Simulation summary

## surface reaction CHC(O)O(ads) + O(ads) → CC(O)O(ads) + OH(ads) on Mo(321)
rev-vdW-DF2 results
remark: this method missed its lab check
barrier height from the separately adsorbed reactants: 1.14 eV

## reaction Ru(PhEt)(chd)* + O* → Ru(cyclo[CH2CHCHCHCHCH])(PhEt)* + OH* on Ru(0001) precovered with 5.0 O per nm², 1.59 nm² cell, PhEt: ethylbenzene, chd: 1,3-cyclohexadiene
RPBE//rev-vdW-DF2 results
barrier height from the separately adsorbed reactants: 1.79 eV

## surface reaction C2H5(ads) + O(ads) → CH3CH(ads) + OH(ads) on Ir(111)
RPBE//rev-vdW-DF2 results
barrier height from the separately adsorbed reactants: 1.23 eV

## surface reaction Rh(CH2CHCH2)2(ads) + O(ads) → Rh(CH2CHCH2)(ads) + CH2CHCH2O(ads) on Rh(111)
optB88-vdW//rev-vdW-DF2 results
remark: the same calculation in rev-vdW-DF2 missed its lab check; only an estimate, as no saddle converged
barrier height from the separately adsorbed reactants: 1.36 eV